DFT results

According to r2SCAN on HSE06 geometries, the V_O defect in m-HfO2 (charge -2, spin 1, on the O site with 4 Hf at a mean 2.20 Å, about C1 symmetry, nucleus: Hf with 6 O at 2.05 to 2.29 Å, 3.3 Å from the atom with the most spin) (remark: hardly checked against measurements for such a metal; the ground state is unsure; the orbital term is left out, and may be large; the isotropic part lacks core polarization) has a ¹⁷⁷Hf Fermi contact hyperfine interaction of -9.79 MHz and a dipolar ¹⁷⁷Hf hyperfine coupling constant T (A∥ = a_iso + 2T) of -1.39 MHz.
According to r2SCAN on HSE06 geometries, the Ge_Hf defect in hafnon (HfSiO4) (charge -1, spin 1/2, about C2v symmetry, nucleus: Hf with 8 O at 2.10 to 2.26 Å, 6.59 Å from the atom with the most spin, mean of 4 alike) (remark: this charge is never the stable one; the isotropic part lacks core polarization) has a ¹⁷⁷Hf Fermi contact hyperfine interaction of 3.41 MHz and a dipolar ¹⁷⁷Hf hyperfine coupling constant T (A∥ = a_iso + 2T) of 0.21 MHz.